First-principles data

the gas-phase dissociative ionization e⁻ + RhCl2(NH2) → RhCl2⁺ + NH2 + 2 e⁻ | CCSD(T)//ωB97X-D3(BJ) (remark: not checked against measurements; some of this molecule's thresholds have a large triples correction; a ground state's spin is unsure) | thermodynamic threshold energy at 0 K 12.44 eV
Al(CH3)3 on Si(111) with every top-layer Si atom capped by one H, molecular adsorbate, areal density 0.87 nm⁻² | rev-vdW-DF2//r2SCAN+rVV10 (remark: not checked against measurements; counts from the monomer, though the vapour can be largely dimers) | adsorption energy, defined as E(adsorbate/surface) − E(surface) − E(free adsorbate) -0.42 eV